Calculated properties

With r2SCAN+rVV10, we obtain for C9H9BN6O3 (P63/m) a VB1–VB2 splitting of 0.04 eV.